Computed values

α-cristobalite SiO₂(101) surface with 4.9 single silanol groups per nm², band of the rock of CH3 bonded to C (mixed with the N-C stretch of CH2 bonded to C and N; C-C stretch of CH3 bonded to C; the 2nd highest in wavenumber of 3 such; one mode per cell) at the reacting site after the step O-H* + Hf(NEtMe)4 → O-Hf(NEtMe)3* + HNEtMe, lateral cell size 1.6 nm² by rev-vdW-DF2 (remark: not checked against measurements; the product may have lower forms) => infrared band strength per cell for out-of-plane polarisation 6.3 km/mol
surface-hydroxylated α-Al₂O₃(0001) with bridge-bonded OH at an areal density of 15.3 nm⁻², band of the bend of OH bonded to two Al (the highest in wavenumber of 4 such; 4 modes per cell) at the reacting site after the step O-H* + MoF6 → O-MoF5* + HF, lateral cell size 1.4 nm² by r²SCAN+rVV10 (remark: not checked against measurements; the product may have lower forms) => infrared band strength per cell for out-of-plane polarisation 35 km/mol
otherwise H-passivated Si(001)-(2×1) surface, band of the rock of GeH3 bonded to Ge (mixed with the rock of GeH3 bonded to Si; 2 modes per cell) at the reacting site after the step Ge2H6(g) → GeH3* + GeH3* (at the two atoms of one dimer (bare Si and bare Ge)), lateral cell size 2.4 nm² by PBEsol (remark: not checked against measurements; the product may have lower forms) => infrared band strength per cell for out-of-plane polarisation 0.1 km/mol
β-phase Si₃N₄ (0001) surface with areal densities of 6.0 NH₂/nm² and 6.0 NH/nm², band of the symmetric C-H stretch of CH2 bonded to two C (one mode per cell) at the reacting site after the step N-H* + Si(nPr)(OMe)3 → N-Si(nPr)(OMe)2* + MeOH, lateral cell size 1.5 nm² by r²SCAN+rVV10 (remark: not checked against measurements; the product may have lower forms) => infrared band strength per cell for out-of-plane polarisation 5.2 km/mol
amorphous InGaZnO₄ surface carrying 6.9 × 10¹⁴ OH/cm², band of the bend of OH bonded to Ga and In (one mode per cell) at the reacting site after the step O-H* + O-HfCl3* → (O)2HfCl2* + HCl (earlier: HfCl4 binds at O-H and loses Cl as HCl), lateral cell size 1.2 nm² by r²SCAN+rVV10 (remark: not checked against measurements; one small patch, and a learned potential made the glass; the product may have lower forms) => infrared band strength per cell for out-of-plane polarisation 24 km/mol
bare Mo(110), band of the antisymmetric Mo-N stretch of N bonded to two C and two Mo (mixed with the skeletal bend at N bonded to two C and two Mo; one mode per cell) at the reacting site before the step NMe2* → NMe* + CH3* (earlier: NMe2 is adsorbed alone), 1.1 nm² cell by rev-vdW-DF2 (remark: not checked against measurements) => infrared band strength per cell for out-of-plane polarisation 0.0 km/mol